crystal & space group & system & theory & remark & result \\
\hline
Rb2Ni(H2P2O7)2·2H2O & P-1 & at a temperature of 300 K & r²SCAN+U & - & upper cut-off frequency enclosing 90% of the integrated spectral thermal conductivity κ(ω) 202 cm⁻¹ \\
In0.125Al0.625Ga0.25As0.0625P0.4375Sb0.5/In0.5Al0.5As interface, (001) orientation, at the in-plane lattice constant of InP & - & - & HSE06 with spin–orbit coupling & the electron barrier from the first layer into the second and hole barrier from the first layer into the second missed their lab checks & conduction band discontinuity ΔE_c (positive if higher in In0.5Al0.5As) -0.397 eV \\
Pt5Pd2Ni5 & C2/m & - & r²SCAN with spin–orbit coupling & - & m_orb(Pd) for M ∥ [0.70 0 1] 0.011 Bohr magnetons; m_orb(Pd) for M ∥ [−0.85 0 1] 0.013 Bohr magnetons \\
Ho2Au & Pnma & 197Au Mössbauer spectrum & DFT (r2SCAN) & - & ΔE_Q(Au) -2.03 mm/s; main component V_zz of the EFG tensor at Au -17.3 ×10²¹ V/m²; η of the EFG at Au 0.82 \\
a-HfO2 & - & Rh_Hf & hybrid DFT (HSE06) & this method failed its lab check; a learned potential made the glass & σ of ε(0/-1) − E_VBM over sites 0.24 eV; σ of ε(-1/-2) − E_VBM over sites 0.48 eV; σ of ε(-2/-3) − E_VBM over sites 0.46 eV; σ of ε(-1/-3) − E_VBM over sites 0.30 eV \\
BiBaSbO6 & P-31c & Sb_Bi, assuming phase equilibrium with the bulk decomposition products & r²SCAN with HSE06 band edges & - & ΔE_f(q = +1) with the Fermi energy at the VBM -0.87 eV; ΔE_f(q = 0) with the Fermi energy at the VBM 0.03 eV \\
Au(001) on NbSi2(11−21) (C40 structure) & - & - & r²SCAN+rVV10 & - & θ_c 0 deg \\
Al4CON2 & I-42m & - & DFT (r2SCAN) & signs depend on the cell's orientation & ionic contribution to the clamped EO tensor element r41 -0.73 pm/V; ionic contribution to the clamped EO tensor element r63 -0.71 pm/V \\